Calculated properties

LAK with a full core hole on r²SCAN geometries run on amorphous-phase InGaZnO4, O atom (neighbours Ga at 1.95 Å (which has 4 O), Zn at 2.11 Å (4 O), Zn at 2.17 Å (5 O), In at 2.20 Å (5 O); 2.24 Å from the defect) at an O vacancy (charge +2; the missing O was bonded to 1 In, 1 Ga and 2 Zn; nearest metals Zn at 1.9 Å, Ga at 2.4 Å, Zn at 2.5 Å, In at 2.6 Å and Ga at 3.4 Å), 1 eV broadening, energy scale calibrated to ZnO's measured peak (remark: not checked against measurements; a learned potential made the glass; includes a lasting rearrangement of the glass) finished: O K-edge XAS peak cross-section (1st of 2 peaks) = 1.39 Mb, X-ray absorption cross-section σ at the 2nd of 2 O K-edge peaks = 0.39 Mb